With DFT-r2SCAN, we obtain for a Ga atom (bonded to 4 O; 3.24 Å from the defect) at interstitial H (charge -1; as H on metal; nearest metals In at 1.7 Å, In at 3.0 Å, Ga at 3.2 Å, In at 3.3 Å and Zn at 3.6 Å) in reduced-density amorphous InGaZnO$_4$ (ρ = 4.75 g cm⁻³) (remark: not checked against measurements; a learned potential made the glass; usually not the lowest form at this charge; without the cell's charged background, about 0.2 eV higher per unit of positive charge; with the core hole its sign may differ) an initial-state Ga 1s binding-energy shift (relative to its element's mean in the defect-free film) of 0.31 eV and an initial-state Ga 1s binding-energy shift (relative to the same atom without the defect) of -0.07 eV.